r²SCAN+rVV10 run on initially bare In0.5Ga0.5As(110), after adsorbing 8.2 Cl per nm², 1.46 nm² cell (remark: a rebuilt layer, which a real surface needn't reach; from a provisional projection; the alloy is an ordered stand-in) finished: average Cl–Ga ICOHP of added Cl bonded to 1 Ga = -6.60 eV, mean chlorine–gallium bond order (ICOBI) for added chlorine bound to 1 Ga = 0.89